## hcp copper(0001), t_film = 10.5 Å
DFT-r2SCAN results
remark: doubtful: it includes the strain energy of another functional's geometry
surface energy: 1.56 J/m2
observed: Cu (Fm-3m): mean surface energy 1.78 J/m²

## barium scandium oxide (Ba3Sc2O6) in #139, (101) surface, t_film = 8.1 Å
r2SCAN+rVV10 results
surface energy: 0.95 J/m2

## D022-Ga3Ti(100), t_film = 5.6 Å
PET-OMat-S (machine-learned potential) results
surface energy: 1.34 J/m2

## Ru-Co compound RuCo2 in #164, (0001) surface, t_film = 12.2 Å
DFT-PBE results
remark: not the ground state; doubtful: it includes the strain energy of another functional's geometry
surface energy: 2.35 J/m2

## InGaSb2 in P3m1, (11-20) surface, 4.5 Å film
DFT (LDA) results
remark: doubtful: it includes the strain energy of another functional's geometry
surface energy: 0.46 J/m2

## MoSn2 in P6222, (0001) surface, 4.9 Å film
optB88-vdW results
remark: doubtful: it includes the strain energy of another functional's geometry
surface energy: 1.15 J/m2

## titanium molybdenum nitride (TiMoN2) in #187, (11-20) surface, t_film = 4.3 Å
DFT-PBE results
remark: doubtful: it includes the strain energy of another functional's geometry
surface energy: 2.64 J/m2

## NiAs-type chromium monoantimonide(11-20), t_film = 6.0 Å
SevenNet-l3i5 (machine-learned potential) results
surface energy: 1.14 J/m2

## copper indium aluminum oxide (Cu3In2AlO6) in #12, (100) surface, t_film = 7.1 Å
DFT (LDA) results
remark: doubtful: it includes the strain energy of another functional's geometry
surface energy: 1.92 J/m2

## KAgTe in P4/nmm, (100) surface, 7.1 Å film
DFT-PBEsol results
surface energy: 0.28 J/m2

## Ti-Pd-Zn compound Ti2PdZn in #99, (110) surface, t_film = 9.0 Å
DFT-PBE results
surface energy: 1.59 J/m2

## titanium tantalum silicide (TiTaSi2) in #187, (010) surface, t_film = 7.3 Å
DFT-PBEsol results
surface energy: 2.15 J/m2